Calculated properties

compound, space group, case, method, remark, result
LiTlMg2Zn4S8, P-4, -, r2SCAN+rVV10, -, calculated energy gap 1.94 eV
TiWO2(PO4)2, Pmn21, -, r2SCAN+U, -, mass density 3.88 g/cm³; energy above the lowest-energy combination of other phases 1 meV atom⁻¹
ScCoC, P42/mmc, -, r2SCAN, -, mass density 4.93 g/cm³; cohesive energy 5.84 eV/atom; electronic DOS g(EF) 0.385 per eV per atom
Mg2RhHfTaO8(100) surface, C2, -, r2SCAN, -, surface formation energy 0.88 J/m²
Cs4Rb2MgV2O8Te, P-3m1, -, an optimally tuned hybrid (PBE-based), -, tuned fraction of short-range exact exchange 44.4 %; spread of the Wannier function used for tuning 3.93 Å²
Cs2Ti3Bi4Se, R-3m, no spin, r2SCAN+rVV10, -, mass density 7.25 g/cm³; cohesive energy 3.47 eV/atom; electronic DOS g(EF) 0.527 per eV per atom
LiRh4In4Al, C2/m, -, "a learned potential, on a structure that the potential relaxed and DFT didn't", -, "volume of the MLFF-optimized structure without DFT optimization 15.64 Å³/atom; ΔEf with both energy and relaxation from an ML potential instead of DFT -0.561 eV/atom; MLP-predicted formation energy with respect to competing phases for a structure relaxed by the MLP only, without DFT 78 meV atom⁻¹"
K2Dy2Cu4Sc2S9, C2/m, -, r2SCAN, -, average volume per atom 20.1 Å³/atom
BaYCuS3, Cmcm, -, r2SCAN, -, modulus of rigidity (G) 31 GPa; Young modulus 79 GPa
IrSi64, R-3m, -, r2SCAN, -, mass density 2.54 g/cm³; energy above the lowest-energy combination of other phases 58 meV atom⁻¹; cohesive energy 4.67 eV/atom; electronic DOS g(EF) 0.14 per eV per atom
Nd3SmPa4O16, P-4m2, -, r2SCAN, -, average volume per atom 13.6 Å³/atom
BaSc8Sn2Te8, Pmma, -, r2SCAN, -, calculated energy gap 0.00 eV
Ti16Ru15Ag, Fm-3m, -, r2SCAN, -, modulus of rigidity (G) 106 GPa; Young modulus 274 GPa
Sc4ZrN5(010) surface, Immm, -, r2SCAN+rVV10, -, vacuum work function 2.43 eV
Ba38LaMoBi16O16, I4/mmm, -, r2SCAN+rVV10, -, magnetic moment 0.00 μB per atom
Sr2ZrGeO6, I4/m, -, SCAN, -, average volume per atom 12.4 Å³/atom
CdSc4Hf(AsO4)6, Cm, -, r2SCAN, -, mass density 5.12 g/cm³; energy above the lowest-energy combination of other phases 8 meV atom⁻¹
ZrIr2Zn, Fm-3m, -, r2SCAN, -, mass density 14.36 g/cm³; energy above the lowest-energy combination of other phases -2 meV atom⁻¹; cohesive energy 6.09 eV/atom; electronic DOS g(EF) 0.08 per eV per atom
GdAg9Au17, Cm, -, r2SCAN, -, ΔEf -0.13 eV/atom
FeNiP6(010) surface, Pna2_1, no spin, r2SCAN, -, surface formation energy 0.96 J/m²
Ti2V2C3, C2/m, -, r2SCAN, -, ΔEf -0.82 eV/atom
alpha-dilithium oxide, -, -, PBEsol-1/2, -, offset of the smallest direct gap above the band gap calculated with PBEsol-1/2 0.33 eV
Zn4In6Se13(321) surface, I-43m, -, r2SCAN, -, surface formation energy 0.14 J/m²
TlInSe2 (thallium indium selenide), R-3m, -, r2SCAN+rVV10, -, ΔEf -0.65 eV/atom
anosovite-type tritantalum pentanitride(110) surface, -, -, r2SCAN, -, surface formation energy 1.24 J/m²
Mn3Fe2Ge3, P6_3/mcm, -, r2SCAN, -, magnetic moment 1.82 μB per atom
perovskite strontium hafnium sulfide, -, -, r2SCAN+rVV10, -, calculated energy gap 1.78 eV
SiB2O5, P2_12_12_1, -, r2SCAN, -, mass density 3.10 g/cm³; energy above the lowest-energy combination of other phases 81 meV atom⁻¹; cohesive energy 6.55 eV/atom
ThAuH(130) surface, Cmcm, -, r2SCAN, -, vacuum work function 3.20 eV
K40Cu8PtO16Se7, I4/mmm, -, HSEsol, -, magnetic moment 0.00 μB per atom
enargite-type copper selenophosphate(100) surface, -, -, r2SCAN, may be polar, surface formation energy 0.32 J/m²
NaTh2Ga2Ge2N2, R-3m, -, r2SCAN+rVV10, -, bulk modulus 65 GPa